DFT results

Crystal & Symmetry & System & Theory & Remark & Result \\
\hline
monoclinic ZrO2 & P21/c & Ba on Zr's site, with the pure elements as reservoirs & HSE & a hybrid suits this metal reservoir poorly; not checked against measurements & formation energy E$_{f}$ of the defect with charge -2 for a Fermi level at the top of the valence band 11.94 eV \\
rhombohedral Sb$_{2}$Te$_{3}$ & R$\bar{3}$m & interstitial nitrogen atom, under the most favourable growth conditions for the dopant, Δμ_N = -1.03 eV relative to the elemental phase & r²SCAN+rVV10 with HSE06 band edges & an unsure finite-size correction; a lower state may be missing; not checked against measurements & formation energy E$_{f}$ of the defect with charge -1 for a Fermi level at the top of the valence band 3.34 eV; formation energy E$_{f}$ of the defect with charge -3 for a Fermi level at the top of the valence band 3.92 eV; formation energy ΔE$_{f}$ with the Fermi level at the center of the bandgap 3.13 eV \\
3C-SiC & - & molybdenum incorporated on the carbon sublattice, best-case growth conditions for incorporation, μ_Mo = -0.31 eV and μ_C = -0.04 eV with the elemental standard states as zero & r²SCAN with HSE06 band edges & not converged with the cell's size; not checked against measurements & formation energy E$_{f}$ of the defect with charge +2 for a Fermi level at the top of the valence band 5.34 eV; formation energy E$_{f}$ of the defect with charge +1 for a Fermi level at the top of the valence band 6.68 eV; formation energy E$_{f}$ of the defect with charge 0 for a Fermi level at the top of the valence band 8.59 eV; formation energy E$_{f}$ of the defect with charge -1 for a Fermi level at the top of the valence band 11.31 eV; formation energy ΔE$_{f}$ with the Fermi level at the center of the bandgap 7.57 eV \\
ZnInGaO$_{4}$ & R3m & tin incorporated on the indium sublattice, best-case growth conditions for incorporation, μ_Sn = 0 eV and μ_In = -0.42 eV with the elemental standard states as zero & r²SCAN with HSE06 band edges & not checked against measurements & formation energy E$_{f}$ of the defect with charge +1 for a Fermi level at the top of the valence band -2.84 eV; formation energy ΔE$_{f}$ with the Fermi level at the center of the bandgap -1.32 eV \\
zinc-blende GeSi & F$\bar{4}$3m & interstitial platinum atom, under the most favourable growth conditions for the dopant, Δμ_Pt = -1.38 eV relative to the elemental phase & r²SCAN with HSE06 band edges & a lower state may be missing; the defect may not keep this charge in a larger cell; not checked against measurements & formation energy E$_{f}$ of the defect with charge +2 for a Fermi level at the top of the valence band 3.00 eV; formation energy E$_{f}$ of the defect with charge +1 for a Fermi level at the top of the valence band 2.90 eV; formation energy E$_{f}$ of the defect with charge -1 for a Fermi level at the top of the valence band 4.26 eV; formation energy E$_{f}$ of the defect with charge -2 for a Fermi level at the top of the valence band 5.91 eV \\
CaF2 & Fm-3m & interstitial Mg, with the pure elements as reservoirs & HSE & a lower state may be missing; the guest may have taken a host atom's site; not checked against measurements & formation energy E$_{f}$ of the defect with charge 0 for a Fermi level at the top of the valence band 5.85 eV \\
wurtzite InN & P63mc & W on In's site, with chemical potentials relative to the elements of -1.09 eV for W and 0 eV for In & r²SCAN with HSE06 band edges & an unsure finite-size correction; not checked against measurements & formation energy E$_{f}$ of the defect with charge +3 for a Fermi level at the top of the valence band -3.50 eV; formation energy ΔE$_{f}$ with the Fermi level at the center of the bandgap -2.48 eV \\
beta-Si$_{3}$N$_{4}$ & P6$_{3}$/m & interstitial tantalum atom, under the most favourable growth conditions for the dopant, Δμ_Ta = -0.8 eV relative to the elemental phase & r²SCAN with HSE06 band edges & a lower state may be missing; the defect may not keep this charge in a larger cell; an unsure finite-size correction; not checked against measurements & formation energy E$_{f}$ of the defect with charge +5 for a Fermi level at the top of the valence band 1.02 eV \\
rhombohedral LaAlO3 & R-3c & H on O's site, in the growth that favours it most, with chemical potentials relative to the elements of -0.71 eV for H and -5.6 eV for O & r²SCAN with HSE06 band edges & not checked against measurements & formation energy E$_{f}$ of the defect with charge +1 for a Fermi level at the top of the valence band -3.58 eV; formation energy E$_{f}$ of the defect with charge -1 for a Fermi level at the top of the valence band 7.74 eV; formation energy ΔE$_{f}$ with the Fermi level at the center of the bandgap -0.92 eV \\
HfO$_{2}$ & Pca2$_{1}$ & tungsten incorporated on the hafnium sublattice, best-case growth conditions for incorporation, μ_W = 0 eV and μ_Hf = -5.04 eV with the elemental standard states as zero & r²SCAN with HSE06 band edges & not checked against measurements & formation energy E$_{f}$ of the defect with charge -4 for a Fermi level at the top of the valence band 21.05 eV; formation energy ΔE$_{f}$ with the Fermi level at the center of the bandgap 0.81 eV \\
alpha-Al$_{2}$O$_{3}$ & - & silicon incorporated on the oxygen sublattice, Δμ$_{i}$ = 0 for all elements, relative to the elemental phases & HSE & not checked against measurements & formation energy E$_{f}$ of the defect with charge 0 for a Fermi level at the top of the valence band 14.27 eV; formation energy E$_{f}$ of the defect with charge -1 for a Fermi level at the top of the valence band 19.91 eV; formation energy E$_{f}$ of the defect with charge -2 for a Fermi level at the top of the valence band 26.42 eV \\
rutile MgF$_{2}$ & - & interstitial oxygen atom, under the most favourable growth conditions for the dopant, Δμ_O = -1.1 eV relative to the elemental phase & r²SCAN with HSE06 band edges & a lower state may be missing; an unsure finite-size correction; not checked against measurements & formation energy E$_{f}$ of the defect with charge +2 for a Fermi level at the top of the valence band 2.96 eV \\